Calculations on O on As's site with added H near the interface of Al2O3 on As-terminated In0.5Ga0.5As(001) (top interface Al₂O₃/In₀.₅Ga₀.₅As(001) with As termination, no. 1, 4.4 Å on the In₀.₅Ga₀.₅As side) with HSE06 (remark: one site in one model; its depth differs with its charge; this method missed its lab check) yield a (+2/0) charge transition level above the VBM of In₀.₅Ga₀.₅As of 0.26 eV.